First-principles data

1. TiSi₄C₅ (R3m): DFT (PBE) (remark: without LO-TO splitting) highest-frequency Γ mode without LO–TO splitting 864 cm⁻¹